Simulation summary

When Nb (+1.6% biaxial strain in the (110) plane) is calculated with DFT (PBEsol) (remark: doubtful: two programs disagree under PBEsol), the index of refraction at 589 nm is 2.926. Experiment gives unstrained Nb (Im-3m) a refractive index of 2.82 (at 633 nm).
When TaPt (Pm-3m) is calculated with DFT (PBEsol) (remark: doubtful: two programs disagree under PBEsol), the index of refraction at 589 nm is 0.673, the index of refraction at 193 nm is 1.935 and the extinction coefficient k at 193 nm is 2.889.
We ran optPBE-vdW on tetragonal Mg₂Y₃ (P4/mmm) (at 6 GPa) (remark: doubtful) and found that its index of refraction at 589 nm is 2.897 and its index of refraction at 193 nm is 1.253.
We ran evGW0@PBEsol on orthorhombic AlBiSe (Pnma) (remark: doubtful) and found that its index of refraction at 589 nm is 3.655 and its extinction coefficient k at 589 nm is 0.415.
When GePb5C5Sn (Pmm2) is calculated with r2SCAN meta-GGA (remark: doubtful), the index of refraction at 589 nm is 3.308.
We ran r2SCAN meta-GGA on Ag4Ge (P4/nbm) (remark: doubtful: two programs disagree under PBEsol) and found that its index of refraction at 589 nm is 2.436, its extinction coefficient k at 589 nm is 4.209 and its index of refraction at 193 nm is 0.972.
We ran r2SCAN meta-GGA on NbPd3Ge2 (P63/mmc) (remark: doubtful: two programs disagree under PBEsol) and found that its index of refraction at 589 nm is 3.206 and its extinction coefficient k at 589 nm is 2.674.
We ran DFT (PBEsol) on hexagonal WNi₃ (P6₃/mmc) (remark: doubtful: two programs disagree under PBEsol) and found that its index of refraction at 589 nm is 5.186.
When VZrCN (P4mm) is calculated with r2SCAN meta-GGA, the index of refraction at 589 nm is 2.643, the index of refraction at 193 nm is 1.962 and the extinction coefficient k at 193 nm is 1.813.
When hexagonal HfS₂ (P6̄m2) is calculated with B3PW91 (remark: doubtful), the index of refraction at 589 nm is 3.072 and the extinction coefficient k at 589 nm is 0.070. When HfS2 (P-3m1) is measured, the refractive index is 2.49.
We ran DFT (PBEsol) on V2Al (Cmcm) and found that its index of refraction at 589 nm is 3.505, its index of refraction at 193 nm is 1.516 and its extinction coefficient k at 193 nm is 2.140.
When CoFeBi2O8 (Cmmm) (at 3 GPa) is calculated with r2SCAN meta-GGA, the index of refraction at 589 nm is 2.689, the index of refraction at 193 nm is 1.514 and the extinction coefficient k at 193 nm is 0.980.
We ran WC on InB2 (P6/mmm) (remark: doubtful) and found that its index of refraction at 589 nm is 0.432.
When monoclinic Pb₆S₂SeTe₃ (C2/m) (+1.5% biaxial strain in the (001) plane) is calculated with r2SCAN meta-GGA (remark: doubtful), the index of refraction at 589 nm is 6.308.
We ran r2SCAN meta-GGA on tetragonal SrAuNiBiSb (P4/nmm) (remark: doubtful: two programs disagree under PBEsol) and found that its index of refraction at 589 nm is 2.428.
When orthorhombic SrMgSn₂Se₄ (Cmmm) (+3% biaxial strain in the (100) plane) is calculated with DFT (PBEsol) (remark: doubtful), the index of refraction at 589 nm is 3.557 and the extinction coefficient k at 589 nm is 3.058.
When cubic TiRuFeGe (F4̄3m) is calculated with r2SCAN meta-GGA (remark: doubtful: two programs disagree under PBEsol), the index of refraction at 589 nm is 6.144 and the extinction coefficient k at 193 nm is 2.306.
We ran DFT (PBEsol) on trigonal ZrTaNb (P3m1) (remark: doubtful: two programs disagree under PBEsol) and found that its index of refraction at 589 nm is 2.214.
When W5Mo7 (P2/m) (-1% biaxial strain in the (001) plane) is calculated with DFT (PBEsol) (remark: doubtful), the index of refraction at 589 nm is 3.969.
When AgAuBi8 (C222) is calculated with r2SCAN meta-GGA, the index of refraction at 589 nm is 2.635, the index of refraction at 193 nm is 0.796 and the extinction coefficient k at 193 nm is 1.901.